First-principles data

When Mg2Zn3O5 (Imm2, no. 44) (-2% strain applied along the [100] axis) is calculated with DFT-PBEsol, the longest distance from O to its first shell of neighbours is 1.980 Å and the mean transverse strain is 0.698 %. When As4SeO (Pc) (at 2 GPa) is calculated with rev-vdW-DF2, the longest distance from O to its first shell of neighbours is 1.731 Å and the change in volume is -4.742 %. We ran DFT-PBE on hafnium oxide (Pca21, no. 29) ((001)-plane biaxial strain: +0.75%) and found that its longest distance from O to its first shell of neighbours is 2.298 Å and its strain normal to the (001) plane is -0.410 %. When BaSrZr2O6 (Pmm2) (-1.5% uniaxial strain along [001]) is calculated with DFT-PBEsol (remark: doubtful), the longest distance from O to its first shell of neighbours is 2.105 Å. When zinc metastannate (C2/m, no. 12) (+3.6% strain applied along the [010] axis) is calculated with DFT-PBEsol, the longest distance from O to its first shell of neighbours is 2.238 Å and the mean transverse strain is -1.124 %. We ran DFT-PBE on Cu2GaAlO4 (P2/m, no. 10) (under 5 GPa pressure) and found that its longest distance from O to its first shell of neighbours is 2.003 Å and its change in volume is -3.064 %. When HfTi3O8 (P2/m, no. 10) ((100)-plane biaxial strain: -1%) is calculated with DFT (LDA), the longest distance from O to its first shell of neighbours is 2.065 Å and the strain normal to the (100) plane is 1.301 %. When TaNbO4 (Pmmm, no. 47) is calculated with DFT-r2SCAN, the longest distance from O to its first shell of neighbours is 2.098 Å. When HZO (Cmmm, no. 65) (under 8 GPa pressure) is calculated with DFT-PBEsol, the longest distance from O to its first shell of neighbours is 2.076 Å and the change in volume is -3.375 %. We ran DFT-PBEsol on Tl2TaNbS5O (Pmmm) and found that its longest distance from O to its first shell of neighbours is 2.215 Å. We ran DFT-PBE on HfZrTi2O8 (Pmmm) and found that its longest distance from O to its first shell of neighbours is 2.126 Å. When GeSi3O8 (P321, no. 150) ((0001)-plane biaxial strain: -2%) is calculated with DFT-PBEsol (remark: doubtful), the longest distance from O to its first shell of neighbours is 1.755 Å. We ran DFT-PBE on ScInGa2O6 (Cm) (-1% biaxial strain in the (001) plane) and found that its longest distance from O to its first shell of neighbours is 2.208 Å and its strain normal to the (001) plane is 0.786 %. We ran r2SCAN+rVV10 on cupric oxide (Cmce, no. 64) ((001)-plane biaxial strain: -1.2%) and found that its longest distance from O to its first shell of neighbours is 1.983 Å. We ran PBE+D3(BJ) on Hg2OI (C2/c, no. 15) (+1.6% strain applied along the [100] axis) and found that its longest distance from O to its first shell of neighbours is 2.189 Å and its mean transverse strain is -0.884 %. When MnVO2S2 (Pm, no. 6) (under 8 GPa pressure) is calculated with DFT-PBEsol, the longest distance from O to its first shell of neighbours is 1.916 Å and the change in volume is -7.210 %. When alpha-Bi2O3 (P21/c) (+1.5% biaxial strain in the (010) plane) is calculated with DFT-r2SCAN, the longest distance from O to its first shell of neighbours is 2.640 Å and the strain normal to the (010) plane is -1.536 %. We ran DFT-PBEsol on Sn3SiO8 (P2, no. 3) (+1% strain applied along the [100] axis) and found that its longest distance from O to its first shell of neighbours is 2.090 Å and its mean transverse strain is -0.343 %. We ran DFT-PBEsol on fergusonite YNbO4 (C2/c) (-0.8% uniaxial strain along [100]) and found that its longest distance from O to its first shell of neighbours is 1.934 Å and its mean transverse strain is 0.277 %. We ran DFT-PBEsol on CrMnO4 (Cmmm) and found that its longest distance from O to its first shell of neighbours is 1.891 Å. We ran DFT-PBEsol on MgZnGeO4 (Imma, no. 74) (+2% strain applied along the [100] axis) and found that its longest distance from O to its first shell of neighbours is 2.138 Å and its mean transverse strain is -0.560 %. We ran DFT-PBE on MgZn3O4 (Cm) (-4.5% biaxial strain in the (100) plane) and found that its longest distance from O to its first shell of neighbours is 1.981 Å and its strain normal to the (100) plane is 3.980 %. When PbHfO2S (Pmm2, no. 25) (under 16 GPa pressure) is calculated with DFT-PBEsol, the longest distance from O to its first shell of neighbours is 2.006 Å and the change in volume is -9.801 %. We ran DFT-PBEsol on Ta3NbO10 (Pm, no. 6) (under 15 GPa pressure) and found that its longest distance from O to its first shell of neighbours is 2.162 Å and its change in volume is -6.073 %.